Calculated properties

## gaseous SeH(OMe), name: hydrido(methoxo)selenium
binary-encounter-Bethe (BEB) theory on Hartree-Fock orbitals with an ωB97M-V threshold results
remark: this method missed its lab check
peak total electron-impact ionisation cross-section: 8.53 Å²